Calculated properties

## Mg4Hf2SiGeN8 in No. 1
RPBE results
mean electron mass: 0.33 m_e

## Pb2ZrSnO6 in No. 123, pressurized to 8 GPa
DFT-LDA results
mean electron mass: 0.26 m_e

## Al3PAs2 in P3m1
PBE+D3(BJ) results
mean electron mass: 0.33 m_e

## Si2O3H2 in No. 148, under uniaxial strain of +1.2% in the [0001] direction
rev-vdW-DF2 results
mean electron mass: 1.35 m_e